Computed values

According to rev-vdW-DF2//r2SCAN+rVV10, the etch step *Ge + *OH + HBr(g) → *Ge-Br + H2O(g) (HBr turning OH into H2O; once the site has reacted with 1 HBr) on adsorbate-free rutile GeO2(110) (1.07 nm² surface cell) (remark: not checked against measurements; sensitive to the slab's thickness) has a binding energy of the reactant to the surface (negative if bound) of -0.54 eV, a ΔE (separated reactants → separated products) of 1.34 eV, an E(separated products) − E(separated reactants) at the best site found of 0.62 eV and a ΔE_rxn from isolated reactants to adsorbed products (before desorption) of -0.65 eV.
According to r2SCAN ΔSCF on r2SCAN+rVV10 geometries, a C atom (in a molecule with no bond to the surface; bonded to 3 H and Si; one of 3 alike) of intact adsorbed SiMe3(OEt) on hydroxyl-terminated α-Al2O3(0001) at a bridging OH coverage of 15.3 nm⁻² (0.73 nm⁻² coverage) (remark: its lab check passed, but had no case like this) has a C 1s BE (vs. E_vac of the adsorbate-free surface, one-point calibration to experiment) of 288.98 eV.